Simulation summary

formula; space group; system; method; remark; result
tetragonal K₂MgCl₂I₂; I4/mmm; -; r²SCAN; -; hole eff. mass (directional harmonic avg.) 1.147 m_e
orthorhombic InAlS₃; Cmc2₁; -; DFT-LDA; -; "hole eff. mass (directional harmonic avg.) 0.756 m_e; modulus of rigidity (Hill average) 17.16 GPa; VRH Young's modulus 45.32 GPa; Poisson's ratio (Voigt–Reuss–Hill average) 0.320"
tetragonal Ag₂CdI₄; P4̄2m; -; r2SCAN+D3(BJ)-ATM; -; hole eff. mass (directional harmonic avg.) 0.635 m_e
monoclinic Bi₄Te₄SeS; P2/m; -; LDA (VWN); doubtful: the gap is so narrow that the bands may be inverted; hole eff. mass (directional harmonic avg.) 0.136 m_e
orthorhombic PbCd₄Se₅; Imm2; -; DFT-LDA; -; hole eff. mass (directional harmonic avg.) 2.224 m_e
tetragonal K₂Ba₂BiSb; P4̄m2; 1 + 1 superlattice; AM05; doubtful; hole eff. mass (directional harmonic avg.) 1.156 m_e
Al3As2P; Imm2; -; GGA-PBEsol; -; "hole eff. mass (directional harmonic avg.) 0.270 m_e; modulus of rigidity (Hill average) 41.87 GPa; VRH Young's modulus 106.3 GPa; Poisson's ratio (Voigt–Reuss–Hill average) 0.269; Vickers hardness HV from an empirical formula 6.322 GPa"
orthorhombic CsNa₅H₄F₂; Cmmm; -; GGA-PBEsol; -; "hole eff. mass (directional harmonic avg.) 0.986 m_e; ω_max(Γ) of the simulation cell 1019 1/cm"
rhombohedral Mg₂SeTe; R3̄m; -; WC; -; "hole eff. mass (directional harmonic avg.) 0.299 m_e; modulus of rigidity (Hill average) 36.04 GPa; VRH Young's modulus 88.18 GPa; elastic stiffness constant C11 99.57 GPa; elastic stiffness constant C12 28.62 GPa"
monoclinic SrZnSO₅; C2/c; -; r2SCAN+D3(BJ)-ATM; -; hole eff. mass (directional harmonic avg.) 2.243 m_e
rhombohedral MgSnS₃; R3̄; -; r2SCAN+D3(BJ); -; hole eff. mass (directional harmonic avg.) 0.814 m_e
monoclinic CsNaMgO₂; C2/c; -; GGA-PBEsol; doubtful; hole eff. mass (directional harmonic avg.) 3.238 m_e
rhombohedral MgCd₂ZnSe₄; R3m; -; GGA-PBEsol; -; "hole eff. mass (directional harmonic avg.) 0.244 m_e; modulus of rigidity (Hill average) 17.11 GPa; VRH Young's modulus 46.31 GPa; elastic stiffness constant C11 79.67 GPa; elastic stiffness constant C12 40.51 GPa"
Cs2AuI; Fm-3m; -; SCAN+rVV10; -; hole eff. mass (directional harmonic avg.) 1.093 m_e
orthorhombic Al₄AsSb₃; Amm2; -; LAK; -; hole eff. mass (directional harmonic avg.) 0.233 m_e
Mg2GeO4; I-42m; -; OFR2; doubtful; hole eff. mass (directional harmonic avg.) 4.642 m_e